First-principles data

formula	space group	case	functional	remark	result
MoO₂Br(a) → MoOBr(a) + O(a) on the Si-terminated (110) face of Mo₃Si	-	-	rev-vdW-DF2	-	Mo-O distance in the transition state (breaking bond) 2.67 Å; magnitude of the transition state's imaginary frequency (rigid slab) 207 cm-1; net Bader charge on the adsorbate in the transition state -2.08 e; zero-point correction to the forward barrier -0.02 eV
monoclinic HfO2	P21/c	In on Hf's site next to a vacancy of O, charge -2, spin 1/2, on the O site with 3 Hf at a mean 2.08 Å, about C1 symmetry, nucleus: Hf with 6 O at 2.10 to 2.24 Å, with the most spin	DD-PBE0 on HSE06 geometries	hardly checked against measurements for such a metal; the orbital term is left out, and may be large; the isotropic part lacks core polarization	isotropic ¹⁷⁷Hf hyperfine coupling a -26.5 MHz; axial ¹⁷⁷Hf hyperfine coupling b (A∥ = a + 2b) 8.81 MHz
amorphous indium-zinc oxide (1:3 In:Zn)	-	Zn atom (neighbours O at 1.95, 1.98 and 1.99 Å; H at 1.64 Å; nearest metal Zn at 2.77 Å; 1.64 Å from the defect) at an O vacancy holding two H (charge 0; as two H on metals; the missing O was bonded to 1 In and 3 Zn; nearest metals Zn at 1.9 Å, Zn at 2.1 Å, Zn at 2.2 Å, In at 2.3 Å and Zn at 3.0 Å)	LAK on r2SCAN geometries	such values missed their lab check; a learned potential made the glass	quadrupole coupling C_Q of ⁶⁷Zn -14.4 MHz; field-gradient asymmetry η 0.24
a-TiO₂ slab with 4.1 surface OH per nm²	-	reaction C4H10O3P* + H2 → BuPO3H2 + H* at a full inhibitor layer of butylphosphonic acid (bound by BuPO3H2 + OH* → PC4H10O3* + H2O; 3.4 per nm²), 1.46 nm² supercell	r2SCAN+rVV10	this method missed its lab check on layers' densities and losses; one patch of a glass that a learned potential made	reaction energy (from the separated reactants to the adsorbed products) 1.83 eV; reaction energy (from the separated reactants to the separated products) 3.42 eV; desorption energy of the gaseous product 1.58 eV
the gas-phase dissociative ionization e⁻ + AlH2(OSiH3) → AlH(OSiH3)⁺ + H + 2 e⁻	-	-	r2SCAN-D4//ωB97X-D3(BJ)	not checked against measurements	thermochemical threshold energy at 0 K 10.57 eV
alpha-Al2O3	R-3c	S on O's site, with the pure elements as reservoirs	DFT-HSE06	not checked against measurements	formation energy with Fermi level in mid gap 6.72 eV; most stable charge with Fermi level in mid gap 0.00 e; formation energy with Fermi level at valence band top (charge +4) 0.71 eV; formation energy with Fermi level at valence band top (charge +2) 3.11 eV; formation energy with Fermi level at valence band top (charge 0) 6.72 eV
isolated neutral Zr–Ag atom pair	-	lowest unrestricted SCF solution located	scalar-relativistic r2SCAN	-	net number of unpaired spins (1.4 Å apart) 3; net number of unpaired spins (1.5 Å apart) 3; net number of unpaired spins (1.6 Å apart) 3; net number of unpaired spins (1.8 Å apart) 3; net number of unpaired spins (2 Å apart) 3; net number of unpaired spins (2.2 Å apart) 3
Al(CH3CH(CH2)CH3)(dmap) adsorbed on Al-terminated θ-CuAl2(001)	-	dmap: 1-dimethylamino-2-propoxide	r2SCAN+rVV10//rev-vdW-DF2	the same calculation in rev-vdW-DF2 missed its lab check	formation energy (against Al(s), CH4(g), H2O(g), NH3(g) and H2(g)) 4.79 eV
face-centered cubic barium	-	r2SCAN-optimized geometry	r2SCAN+SOC	the lattice has imaginary phonons at 295 K in one or more functionals	ballistic conductance per area (across the (001) plane) 0.186 ×10¹⁵ S/m²; ballistic conductance per area (across the (110) plane) 0.187 ×10¹⁵ S/m²; ballistic conductance per area (across the (111) plane) 0.177 ×10¹⁵ S/m²
W (110), bare	-	reaction Mo(NMe2)4 → Mo(NMe2)3* + NMe2* (Mo(NMe2)4 = tetrakis(dimethylamido)molybdenum) at a full inhibitor layer of butanethiol (bound by BuSH → C4H9* + S* + ½ H2; 2.7 per nm²), less one molecule per cell,, surface cell area 1.48 nm², p = 10 Pa	transition-state theory on optB88-vdW//r2SCAN+rVV10	not checked against measurements; from a constrained structure, not a true saddle; its electronic state is in doubt; the inhibitors move aside, over an unknown barrier; the top may be a constrained point on the way into the layer; with estimated vibrations	log10 of the rate constant of the reaction from the adsorbed state in s⁻¹ (250 °C) -4.7
clean amorphous InGaZnO₄ surface	-	C atom (in C2H5Zn; bonded to 3 H and C) of reacted ZnEt2 (split into C2H5Zn (on O) and C2H5 (on In)), areal coverage of 0.86 per square nanometer	r2SCAN on r2SCAN+rVV10 geometries	one small patch, and a learned potential made the glass; other products may be lower	Bader charge of C (ground state) -0.01 e; Bader charge of C (with the core hole, counting its charge) -1.10 e; adsorbate's gain of Bader electrons with the core hole (which overstates the charge transfer) 0.13
Al₃Pt₂	P3̄m1, no. 164	native platinum interstitial, most stable open-site configuration found, dumbbells excluded	r2SCAN + dilute-defect thermodynamics with r2SCAN vibrations	not checked against measurements	log10 of the equilibrium concentration per lattice site at 400 °C (stoichiometric crystal) -10.7; log10 of the equilibrium concentration per lattice site at 400 °C (0.2 at.% excess Al) -17.1; log10 of the equilibrium concentration per lattice site at 400 °C (0.2 at.% excess Pt) -2.5
ScF₃(100) (6-fold coordinated site)	-	reaction ScI* + F* + HI(g) → ScI2* + HF(g) at a top Sc atom (originally bonded to 6 F), 1.62 nm² surface cell	r2SCAN+rVV10	not checked against measurements	reaction energy of the ligand's uptake 0.10 eV
wurtzite ZnO	P63mc	N on O's site next to a vacancy of O, in its lowest form at each charge	DFT-HSE06	not checked against measurements	lowest principal value of the elastic dipole (positive if it expands the crystal) (charge -1, Fermi level at the valence band top) -6.8 eV; middle principal value of the elastic dipole (positive if it expands the crystal) (charge -1, Fermi level at the valence band top) -6.2 eV; highest principal value of the elastic dipole (positive if it expands the crystal) (charge -1, Fermi level at the valence band top) -4.2 eV
the reaction MoNI* + H* → MoN* + HI* on Mo/N-terminated β-Mo2N(001)	-	-	harmonic transition-state theory on optB88-vdW//rev-vdW-DF2	the same calculation in rev-vdW-DF2 missed its lab check on barriers; only an estimate, as no saddle converged	log10 of the forward rate constant in s⁻¹ (200 °C, per site at unit coverages) -14.1; log10 of the forward rate constant in s⁻¹ (300 °C, per site at unit coverages) -9.4; log10 of the forward rate constant in s⁻¹ (400 °C, per site at unit coverages) -6.0; log10 of the backward rate constant in s⁻¹ (300 °C, per site at unit coverages) 11.6
amorphous indium-zinc oxide (1:5 In:Zn)	-	In atom (bonded to 5 O; 3.69 Å from the defect) at an O vacancy (charge +2; the missing O was bonded to 4 Zn; nearest metals Zn at 1.7 Å, Zn at 2.1 Å, Zn at 2.9 Å, Zn at 2.9 Å and Zn at 3.0 Å)	HSE06 on r2SCAN geometries	such values missed their lab check, which had only other elements; a learned potential made the glass	quadrupole coupling C_Q of ¹¹⁵In 88 MHz
amorphous gallium-zinc oxide (1:2 Ga:Zn)	-	O atom (neighbours Ga at 1.83 Å (which has 3 O), Zn at 1.93 Å (4 O), Zn at 1.96 Å (4 O); 2.92 Å from the defect) at an O vacancy (charge +1; the missing O was bonded to 1 Ga and 3 Zn; nearest metals Ga at 2.0 Å, Zn at 2.2 Å, Zn at 2.3 Å, Zn at 2.7 Å and Zn at 3.3 Å)	LAK on r2SCAN geometries	a learned potential made the glass; this form is never the stable one in HSE06	net s spin on the atom (in its PAW sphere) 0.007 electrons; net p spin on the atom (in its PAW sphere) 0.081 electrons
reaction Ru(Me-amd)* → Ru* + Me-amd* on Ru(10-11)	-	Me-amd: N,N'-dimethylacetamidinate	optB88-vdW//rev-vdW-DF2	this method puts whole depositions too far uphill	reaction energy (each species adsorbed separately) -0.35 eV
transition state in the aqueous oxidation of the Si-Si bond of SiH3-SiH3 (a cluster model of silicon) by peracetic acid	-	3 further explicit waters, etchant at 1 mol/L, one-step oxidation; at this point: 2 Si-O bonds form, Si-Si breaks, O-O breaks and H transfer	B3LYP-D4/C-PCM	-	Si-Si distance (bond to the leaving group) 2.431 Å; magnitude of the imaginary frequency 519 cm-1; Si-O distance (forming bond) 2.619 Å; angle between the forming bond and the bond to the leaving group 43 degrees
bare, unpassivated (110) RuAl	-	Co atom (in C10H8Co; bonded to 10 C, and to Ru of the surface) of reacted CoCp2 (split into C10H8Co (on Ru) and 2 × H (on Ru)), areal coverage of 1.00 per square nanometer	RPBE ΔSCF on r2SCAN+rVV10 geometries	its lab check passed, but had no case like this; its calibration, in a metal, may not carry over; other products may be lower; less sure for a transition metal in a compound	core-level Co 2p3/2 binding energy (from the Fermi level, calibrated to one measured line) 779.29 eV
hydrogenated amorphous silicon carbonitride (SiCN:H) with 39% H (modelled as Si36N22C28H54)	-	reaction Si-H + H2S → Si-SH + H2 of one molecule with one Si-H bond, at one 1.5 Å bond picked for a low product, with the attacked Si bonded to 1 H, 1 N and 2 C, and the leaving H to 1 Si, in the product	r2SCAN+rVV10	the glass is a bond-switching model	distance from the attacked Si to the molecule's S 2.18 Å
Sc-substituted wurtzite AlN (27.1% cation-site substitution)	-	(0001) film, equibiaxial strain 0%, one SQS realization, cell contents Al₃₅Sc₁₃N₄₈	DFT (LDA)	not checked against measurements	longitudinal sound speed along c at open circuit 8.98 km/s
CaPb	P4/mmm	r2SCAN structure	DFT-HSE06	the lattice has imaginary phonons at 295 K in one or more functionals	product ρλ of resistivity and mean free path (constant mean free path, along a) 10.9 ×10⁻¹⁶ Ω m²; product ρλ of resistivity and mean free path (constant mean free path, along c) 38.6 ×10⁻¹⁶ Ω m²; product ρλ of resistivity and mean free path (constant mean free path, from the conductivity's mean over directions) 14.4 ×10⁻¹⁶ Ω m²
wurtzite Al0.83Sc0.17N with Y on 12.5% of the cation sites	-	stress-free, one quasi-random Al34Sc8Y6N48 cell, uniform polarization reversal through the layered hexagonal structure	DFT-PBEsol	-	spontaneous polarization (half the charge switched along c) 109.1 μC/cm²